Computed values

Crystal, Symmetry, System, experiment, Theory, Remark, Result
AuK2Rb2ICl2, P2/m, -, -, DFT-r2SCAN, -, theoretical density 3.448 g/cm^3; mean nearest-neighbour distance 3.305 Å; unit-cell edge length a 8.217 Å; lattice parameter b 4.776 Å; c-axis lattice parameter 8.334 Å; interaxial angle β in the conventional cell 108.5 deg
Ga2SSe2, Imm2, -, -, HLE17, -, electron effective mass m* 0.25 m0
Sn3Ag6Au2Cu, C2/m, -, -, AM05, -, "near-Fermi-level density of states (DOS, window half-width ≈ 0.4 eV) 0.307 states/eV per atom"
GeSi5, Imm2, at the lattice parameters of SnSi5, -, evGW0@PBEsol, -, calculated smallest valence-to-conduction band gap at the same k-point 1.649 eV
GaAu2Ba, R-3m, -, -, SCAN, -, heat of formation -0.7 eV/atom
Cd5OTe4, I-4m2, -, -, DFT-PBEsol, -, volume per atom 29 A^3/atom
PdPtFe2, P4/mmm, +0.8% (001) biaxial strain, -, DFT-HSE06, -, lowest Γ-point phonon frequency excluding acoustic modes (imaginary reported as negative) 126.6 1/cm
AlInAg2Cu2Zr2, P-4m2, -, -, MACE-MPA-0 (machine-learned potential), without LO-TO splitting, highest optical phonon frequency at Γ 245 1/cm
PtZr2S4Se2, P3m1, -, -, MACE-MPA-0+D3(BJ) (machine-learned potential), without LO-TO splitting, highest optical phonon frequency at Γ 321 1/cm
A15 GaNb3, -, -, -, mBEEF, -, "near-Fermi-level density of states (DOS, window half-width ≈ 0.2 eV) 1.384 states/eV per atom"
indium orthoarsenate, I41/a, -, InAsO4 (phase not stated): formation enthalpy = -233.8 kcal/mol (298 K), DFT-r2SCAN, -, heat of formation -1.6 eV/atom
rubidium hexafluoridobromate(V), R-3m, -1.5% (10-10) biaxial strain, -, TPSSh, -, calculated smallest valence-to-conduction band gap at the same k-point 4.982 eV